Simulation summary

Task: estimate the r2SCAN + T-matrix and Boltzmann transport result for Si_i in cubic diamond (C) (charge state 0, 2 unpaired spins) (remark: this method missed its lab check; leaves out scattering by the defect's spin or reorientation).
Answer: threshold defect concentration (10% decrease in lattice thermal conductivity κ_lat, 300 K) 1.1e+18 cm⁻³ and threshold defect concentration (50% decrease in lattice thermal conductivity κ_lat, 300 K) 1.6e+19 cm⁻³

Task: estimate the HSE06 (partly with r2SCAN force constants) + T-matrix and Boltzmann transport result for P_O in ZnInGaO4 (No. 160) (ordered structure, O site coordinated by 3 Ga and 1 Zn, +1 charge state, P relaxed off-center, electron-phonon scattering neglected, directionally averaged) (remark: the same calculation in r2SCAN missed its lab check on dopants that give free carriers; the defect's scattering is probably a little low; the real, disordered material conducts heat much less well).
Answer: threshold defect concentration (10% decrease in lattice thermal conductivity κ_lat, 300 K) 2.3e+19 cm⁻³ and threshold defect concentration (50% decrease in lattice thermal conductivity κ_lat, 300 K) 4.4e+20 cm⁻³

Q: What does r2SCAN + T-matrix and Boltzmann transport give for Nb_C in 3C-SiC (No. 216) (off-centre Nb configuration with q = +1, phonon–electron scattering omitted) (remark: this method missed its lab check on dopants that give free carriers; the defect's scattering is probably a little low; may not be converged in the phonon mesh)?
A: The threshold defect concentration (10% decrease in lattice thermal conductivity κ_lat, 300 K) is 1.3e+18 cm⁻³ and the threshold defect concentration (50% decrease in lattice thermal conductivity κ_lat, 300 K) is 3.1e+19 cm⁻³.

Task: estimate the r2SCAN + T-matrix and Boltzmann transport result for interstitial F in zinc-blende BP (F-43m) (charge +1, no free-carrier scattering) (remark: this method missed its lab check on dopants that give free carriers; rough, as an atom is too loosely held to be harmonic; its structure depends on the supercell's size).
Answer: threshold defect concentration (10% decrease in lattice thermal conductivity κ_lat, 300 K) 5.8e+18 cm⁻³ and threshold defect concentration (50% decrease in lattice thermal conductivity κ_lat, 300 K) 1.1e+20 cm⁻³